DFT results

According to r2SCAN+rVV10 shifted to the HSE06 gap, triclinic C8H10ClN3O2 (P-1, no. 2) has a refractive index at 589 nm for light polarized at 35° to b of 1.61, an index of refraction at 43° to the a-axis for a wavelength of 589 nm of 1.82 and a RI at 589 nm (51° from the c axis) of 1.89. According to hybrid DFT (HSE06), orthorhombic Fr1 H1 Po1 (Amm2, no. 38) has a theoretical bandgap of 0.00 eV. According to DFT (r2SCAN), AcGa3(BO3)4 (R32) has an Ac 5f orbital occupancy per atom of 0.4, a DOS-weighted average of E − E_VBM over occupied Ac 5f states of -2.81 eV, a B 2p orbital occupancy per atom of 1.0, a DOS-weighted average of E − E_VBM over occupied B 2p states of -4.55 eV, an O 2p orbital occupancy per atom of 4.9 and a DOS-weighted average of E − E_VBM over occupied O 2p states of -2.94 eV. According to r2SCAN+SOC, orthorhombic Au2 Ba1 Si1 Te4 (I222, no. 23) has a hole-band spin splitting of 28 meV, a valence-band spin-splitting coefficient α of 0.52 eV Å, a conduction-electron spin splitting of 3 meV and a spin-splitting parameter α of the conduction band of 0.13 eV Å. According to DFT (r2SCAN), monoclinic Ba2 Ga2 Rh1 (C2/m, no. 12) has a bandwidth of hyperbolic dispersion of 0.00 eV and an average interband ε₂ between 800 and 2500 nm of 32. At the DFT (r2SCAN) level, hexagonal As3 Pd6 Y2 (P-62m, no. 189) shows an As 4p orbital occupancy per atom of 3.7 and a band center ε_4p − EF of occupied As states of -4.55 eV. At the r2SCAN+U level, orthorhombic O7 Sr2 U2 (Imma, no. 74) shows a U 6d orbital occupancy per atom of 1.6, a DOS-weighted average of E − E_VBM over occupied U 6d states of -4.12 eV, a U 5f orbital occupancy per atom of 2.6, a DOS-weighted average of E − E_VBM over occupied U 5f states of -1.64 eV, an O 2p orbital occupancy per atom of 4.8 and a DOS-weighted average of E − E_VBM over occupied O 2p states of -3.02 eV. According to r2SCAN+rVV10, monoclinic Cl8 Hg2 K2 Pt1 (C2/m, no. 12) has a mh* along b of 7.0 m_e, a valence-band hole effective mass at an angle of 11° to c of 13 m_e and a m* of holes at 11° from the normal to (100) of 28 m_e. According to DFT (r2SCAN), monoclinic Ir1 Ni5 (C2/m, no. 12) has a Bader volume averaged over Ni sites of 10.4 Å3 and a Bader volume averaged over Ir sites of 16.0 Å3. According to DFT (r2SCAN), orthorhombic Ag5 Au1 Y6 (Cmmm, no. 65) has a formation energy of -0.43 eV atom⁻¹. According to r2SCAN+rVV10, monoclinic K3 Pu2 Se6 Y1 (C2/m, no. 12) has a V/N of 29.5 A^3/atom. At the r2SCAN+rVV10 level, tetragonal Ba1 Bi2 Pd2 (P4/nmm, no. 129) shows an unscreened Drude ħω_p of 3.98 eV, a lowest principal unscreened plasma frequency of 1.79 eV, a lowest plasmon energy of 10.64 eV, a negative of the ratio of the real to the imaginary part of the permittivity at 633 nm of 0.68, a percentage of solar radiation absorbed by an opaque slab of 43 % and a visible transmittance T_vis at a film thickness of 10 nm of 56 %.